Simulation summary

[LC-ωPBE-D3(BJ)/SMD//B3LYP-D4] cleavage of the Mo–O bond by HCl in water for the MoO2(OH)-OMoO2OH cluster model of MoO3, 3 extra explicit H2O, preassociated etchant at 1 mol/L, alternative to the lowest path found, direct route, no adduct (remark: this method missed its lab check; the metal has fewer neighbors than in many solids, so may react far more easily than its film; the metal may hold too few waters; ωB97M-V's barriers on metals are below measured ones; forms with a further bridge, which can be much lower, were left out): ΔG‡(25 °C, largest rise from reactants or any earlier minimum) = 98.9 kJ/mol
[PBEsol + spin-orbit coupling + Landauer transport] (31-42) twinning boundary in Re (hcp) (remark: the same calculation in r2SCAN missed its lab check): resistance–area product (RA) = 1.86 fΩ m², average probability of electron reflection = 64.2 %, ballistic Landauer conductance per unit area = 0.3443 ×10¹⁵ S/m²
[r2SCAN] interstitial C segregated to the Al3Sc(111)/WC-structured TaN(0001) interface with N termination of the TaN, A = 0.87 nm² per solute, coincidence lattice of 1:4 surface meshes, azimuthal rotation 0°, TaN strained by -1.6% and -1.6% (remark: this method missed its lab check; an idealized interface, with no sites tried inside the TaN; the conductor would break within itself first; the fracture surfaces are metastable): Δ(2γ_int) per solute atom in the Rice-Wang model, solute on the TaN fracture surface (negative = embrittling) = -0.29 eV, change in interfacial work of separation ΔW_sep per area, solute on the TaN side after fracture = -0.05 J m-2
[G₀W₀@r2SCAN + r2SCAN relaxation energies] rutile TiO2, silver-for-titanium substitution (remark: less sure for a partly filled d or f shell; the host's gap is unsure; not converged with the cell's size; not checked against measurements): triple acceptor level (−2/−3) above Ev = 1.75 eV
[r2SCAN+rVV10] Ge(100)-(2×1) surface made up of H–Ge–Ge–OH dimers with all OH groups on one side of the row, band of the antisymmetric C-H stretch of CH2 bonded to C and N (2 modes per cell) at the reacting site after the step O-H* + Hf(NEtMe)4 → O-Hf(NEtMe)3* + HNEtMe, 1.3 nm² per periodic cell (remark: the product may have lower forms): avg. bond length (stretching bonds) = 1.104 Å, bond-parallel Cartesian force constant k∥ between the two bonded atoms = 26.5 eV/Å²
[ωB97M-V//PBE0-D3(BJ)] gas-phase reaction SnMe3(SMe) → SnMe3 + SMe (remark: not checked against measurements): bond dissociation enthalpy at 298 K = 298.4 kJ/mol, G(products) − G(reactants) at 298 K and 1 bar = 252 kJ/mol, G(products) − G(reactants) at 500 K and 1 bar = 218 kJ/mol, G(products) − G(reactants) at 700 K and 1 bar = 184 kJ/mol
[r2SCAN+rVV10] free-standing α-Ga2O3(11-20) thin film (corundum, R-3c, 2 cation layers), pristine surface, indexed using lattice parameters 5.0, 5.0 and 13.4 Å (remark: this method missed its lab check; it may have no barrier to the lower form; only metastable): surface relaxation of the metal-layer spacing d_1,2 compared with the bulk crystal (first layer outermost, mean of both surfaces) = -2.5 %
[harmonic transition-state theory on rev-vdW-DF2] cyclo[CH2CH2CH2CH2CH](ads) → cyclo[CH2CH2CH2CHCH](ads) + H(ads) over Al-terminated RuAl (100) (remark: this method missed its lab check on barriers): log10 of the rate constant of the forward reaction in s⁻¹ at 200 °C = 2.9, log10 of the rate constant of the forward reaction in s⁻¹ at 300 °C = 4.7, log10 of the rate constant of the forward reaction in s⁻¹ at 400 °C = 6.0, log10 of the reverse rate constant in s⁻¹ at 300 °C, per site at unit coverages = 6.8
[binary-encounter-Bethe (BEB) theory on Hartree-Fock orbitals with an ωB97M-V threshold] gaseous Ir(iPr-amd)(CO)2, name: dicarbonyl(N,N'-diisopropylacetamidinato)iridium (remark: not checked against measurements; Hartree-Fock's electronic state may differ from DFT's): 8 eV total electron ionisation (EI) cross-section = 0.112 Å², 10 eV total electron ionisation (EI) cross-section = 0.625 Å², 12 eV total electron ionisation (EI) cross-section = 1.60 Å², 15 eV total electron ionisation (EI) cross-section = 4.11 Å², 20 eV total electron ionisation (EI) cross-section = 10.7 Å², 30 eV total electron ionisation (EI) cross-section = 21.6 Å²
[transition-state theory on rev-vdW-DF2//r2SCAN+rVV10] a-SiO2 with a surface OH coverage of 4.1 per nm², reaction O-H* + MoO2Cl2 → O-MoO2Cl* + HCl at a full inhibitor layer of (dimethylamino)trimethylsilane (bound by SiMe3(NMe2) + H* → SiC3H9* + C2H7N; 2.8 per nm²), 1.45 nm² periodic slab, gas held at 10 Pa (remark: not checked against measurements; one patch of a glass that a learned potential made; the slab has a lower form; with estimated vibrations): log10 of the net turnover frequency in s⁻¹ at 250 °C, neglecting competing reactions = -10.5, log10 of the net turnover frequency in s⁻¹ at 400 °C, neglecting competing reactions = -8.4, log10 of the net turnover frequency in s⁻¹ at 550 °C, neglecting competing reactions = -7.0
[HSE06 ΔSCF] SiO2 on 4H-SiC(0001) and (000-1), C atom (bonded to 3 Si at 1.78 to 1.79 Å; 0.0 Å from the defect's centre; 0.8 Å into the 4H-SiC from the interface at the C face (000-1) of 4H-SiC) at a C dangling bond (backed by three Si) (charge -1; 0.8 Å into the 4H-SiC from the interface at the C face (000-1) of 4H-SiC) in a stack (remark: atoms' shifts narrowly missed their lab check; one small model of the interface): C 1s core-level shift relative to the mean binding energy inside defect-free 4H-SiC = -2.24 eV
[optB88-vdW//rev-vdW-DF2] reaction CoCp(CO)2(g) + 2 Al(CH3)2Cl(g) + 3 H2(g) → CoAl(s) + Al(CH3)Cl2(g) + CH3CHCH2(g) + C2H4(g) + 2 CO(g) + 2 CH3(g) + CH4(g) (remark: this method missed its lab check, putting depositions too far uphill): electronic energy of reaction = 2.78 eV, reaction free energy at 200 °C with each gas at 1 bar = 1.47 eV, reaction free energy at 300 °C with each gas at 1 bar = 1.16 eV, reaction free energy at 400 °C with each gas at 1 bar = 0.86 eV